Calculated properties

[r²SCAN+rVV10, harmonic] KGaGe (potassium gallium germanide) (#194), element: K: lowest optical phonon at Γ (negative if imaginary) by r2SCAN = 44 cm⁻¹, highest phonon at Γ without the LO shift by r2SCAN = 277 cm⁻¹, lowest phonon among the waves that double the cell (negative if imaginary) by r2SCAN = 29 cm⁻¹, most imaginary phonon (negative, or 0 if there is none) by r2SCAN = 0 cm⁻¹, top of the phonon spectrum by r2SCAN = 288 cm⁻¹, mean phonon frequency by r2SCAN = 138 cm⁻¹
[r²SCAN, harmonic] MoH2 (molybdenum hydride) (#225): lowest optical phonon at Γ (negative if imaginary) by r2SCAN = 1020 cm⁻¹, highest phonon at Γ without the LO shift by r2SCAN = 1327 cm⁻¹, lowest phonon among the waves that double the cell (negative if imaginary) by r2SCAN = 100 cm⁻¹, most imaginary phonon (negative, or 0 if there is none) by r2SCAN = 0 cm⁻¹, top of the phonon spectrum by r2SCAN = 1410 cm⁻¹, mean phonon frequency by r2SCAN = 867 cm⁻¹